First-principles data

Task: estimate the SCAN result for BeZnTe2 in P-4m2, no. 115 (+1.5% axial strain in the [001] direction).
Answer: calculated minimum vertical band gap 2.402 eV

Task: estimate the HSE result for Al2Ga2SbAs3 in Pmm2 (-0.75% biaxial strain in the (001) plane).
Answer: lowest optical-branch frequency at the BZ center (negative for an imaginary mode) 59.53 cm-1